Calculated properties

hexagonal cesium tantalum telluride CsTaTe₃ (101̄0) surface (P6₃/mmc, hexagonal), 13.8 Å film by PET-OMat-S (machine-learned potential) → E_surf 0.0 J/m^2
monoclinic Sn₂Si₃Ge₅C₁₀ (C2, monoclinic) by DFT-LDA (remark: doubtful: it includes the strain energy of another functional's geometry) → mixing energy relative to SnSi₄C₅ and SnGe₄C₅ in the I4̄m2 structure 7.654 meV/atom
monoclinic strontium zirconium nickel phosphide SrZrNi₄P₄ (C2/m, monoclinic), neutral Ni antisite on the P site (site 1 of 2), 30-atom cell by r²SCAN → mean density of states in a window of roughly ±0.4 eV centred on EF 0.449 states/eV per atom
orthorhombic molybdenum carbide Mo₂C (Pbcn, orthorhombic) by GGA-PBE → average volume per atom 12 Å^3/atom
monoclinic intermetallic CsK₃Ag₂Bi₂ (Pm, monoclinic) by GGA-PBE → D_calc 4.647 g/cm³, mean distance to the closest neighbouring atom 3.283 angstrom, a 6.760 angstrom, lattice parameter b 6.622 angstrom, lattice parameter c 7.308 angstrom, angle between the a and c axes of the conventional cell 105.1 deg
BiSbTe3 (P2/m) by r²SCAN+D4 → harmonic mean of the directional hole effective masses 0.053 mₑ [measured: BiSbTe3 (R-3m): hole mass 0.14 m_e (single crystal, cyclotron mass, p-type metallic sample, Shubnikov-de Haas oscillations)]
GaAlO3 (R32), neutral Al vacancy, 40-atom cell by r²SCAN → total magnetic moment per cell 3 μ_B, largest local magnetic moment (spin contribution) 0.531 μ_B
alpha-PbO2-type SnO2 (Pbcn), (001) surface, 7.9 Å film by GGA-PBEsol → E_surf 1.6 J/m^2
monoclinic Hf₃ZrSe₅Te₃ (Pm, monoclinic), Cl incorporated on the Se sublattice (site 2 of 5), 1 in 10 by SevenNet-0+D3(BJ) (machine-learned potential) → substitutional energy -0.6 eV
zinc-blende SiGe (F-43m) by DFT-LDA → highest Γ-point phonon frequency of the simulation cell 416.5 1/cm, mixing energy relative to Ge and Si in the Fd3̄m structure 20.60 meV/atom
hexagonal tantalum tungsten nitride TaW₂N₃ (P6̄2m, hexagonal) by GGA-PBEsol → E_form -0.7 eV per atom
orthorhombic ordered Hf₀.₂₅Ti₀.₇₅Si₂ (C222, orthorhombic), neutral Ti antisite on the Si site (next to 2 Hf, 9 Si and 3 Ti), 36-atom cell, from the pure elements by r²SCAN → ΔEf 1.2 eV
cubic ordered Cd₀.₂₅Hg₀.₇₅Te (P4̄3m, cubic) by PET-MAD-S 1.6 (machine-learned potential) → Debye temperature from elastic wave velocities 114.8 K
TaWC2 (C2/m) by GGA-PBEsol → separation of the closest pair of atoms 2.144 angstrom
monoclinic ordered In₀.₇₅Ga₀.₂₅N (Pm, monoclinic) by GGA-PBE → a 5.648 angstrom, lattice parameter b 3.477 angstrom, lattice parameter c 6.054 angstrom, angle between the a and c axes of the conventional cell 90.07 deg
monoclinic lead tin sulfide PbSnS₂ (P2₁/m, monoclinic), nanosheet, 1 layer by HSE (remark: doubtful) → ionization potential (IP) 5.1 eV